{"compound": "monoclinic MgZnTi₂O₆ (magnesium zinc titanium oxide)", "space_group": "C2/c, no. 15", "method": "rigid-ion Morse (force field)", "remark": "doubtful: it relaxed to a cell whose proportions differ from the given one's by over 8%", "volume [Å³/atom]": 14}
{"compound": "monoclinic GeNi₂Pd₂Si₃", "space_group": "Pm, no. 6", "method": "PBE", "formation energy [eV/atom]": -0.5}
{"compound": "hexagonal Mo₃VS₈ (molybdenum vanadium sulfide)", "space_group": "P6̄m2, no. 187", "system": "under biaxial strain of -4.5% in the (0001) plane", "method": "PBE+D3(BJ)", "density of states within about 0.4 eV of the Fermi level [states/eV per atom]": 0.226, "spin polarisation near the Fermi level [%]": -5.28, "largest spin moment on one atom [μB]": 0.312, "energy relative to the unstrained cell [meV/atom]": 63.71, "mean in-plane stress, positive in tension [GPa]": -14.10}
{"compound": "hexagonal CdZnS₂ (cadmium zinc sulfide)", "space_group": "P6₃mc, no. 186", "system": "under biaxial strain of -2% in the (101̄0) plane", "method": "PBEsol", "volume [Å³/atom]": 22}
{"compound": "trigonal Li-La-Bi compound Li₃LaBi₂", "space_group": "P3̄m1, no. 164", "system": "biaxially strained by +2% in the (0001) plane, cell otherwise fixed", "method": "r2SCAN+D3(BJ)-ATM", "calculated smallest direct gap [eV]": 1.024}
{"compound": "Sr2LaBiO6", "space_group": "P4/mmm", "method": "vdW-DF2", "volume [Å³/atom]": 19}
{"compound": "hexagonal SrAuAs (strontium gold arsenide)", "space_group": "P6₃/mmc, no. 194", "system": "under biaxial strain of -3% in the (101̄0) plane", "method": "PBE", "volume [Å³/atom]": 24}
{"compound": "monoclinic SnSi₄ (tin silicide)", "space_group": "C2/m, no. 12", "method": "GFN1-xTB (tight binding)", "shear modulus (Hill average) [GPa]": 37.40, "Young's modulus (Hill average) [GPa]": 97.14, "Poisson's ratio (Hill average)": 0.298, "Vickers hardness (empirical estimate) [GPa]": 5.648, "longitudinal speed of sound in a polycrystal [km/s]": 6.335, "transverse speed of sound in a polycrystal [km/s]": 3.395}
{"compound": "InAl2As2Sb", "space_group": "P3m1", "method": "LDA", "bulk modulus [GPa]": 60}
{"compound": "cubic TaGe (tantalum germanide)", "space_group": "F4̄3m, no. 216", "method": "PBE", "remark": "doubtful: the cell is unstable against strain in DFT", "elastic constant C11 [GPa]": 101.3, "elastic constant C12 [GPa]": 89.34, "elastic constant C44 [GPa]": -17.07}
{"compound": "ZrOS", "space_group": "F-43m", "method": "MACE-MPA-0 (machine-learned potential)", "lowest optical phonon at the zone centre (negative if imaginary) [cm⁻¹]": -151.9}
{"compound": "MgSnZn2O4", "space_group": "P-42m", "system": "-0.8% uniaxial strain along [001]", "method": "PBE+D3", "remark": "doubtful", "electron effective mass [m_e]": 0.40}
{"compound": "tetragonal LiInSe₂ (lithium indium selenide)", "space_group": "P4/mmm, no. 123", "method": "PBE", "calculated band gap [eV]": 0.0, "experiment": "LiInSe2 (Pna21): band gap = 2.86 eV"}
{"compound": "HgPSe2S", "system": "sheet", "method": "r2SCAN", "calculated band gap [eV]": 1.9}
{"compound": "ReSeTe", "system": "freestanding sheet", "method": "MACE-MPA-0 (machine-learned potential)", "remark": "without LO-TO splitting", "highest zone-center phonon [cm-1]": 178}
{"compound": "CoRuAl2", "space_group": "P4/mmm", "method": "PET-OMat-S (machine-learned potential)", "bulk modulus [GPa]": 180}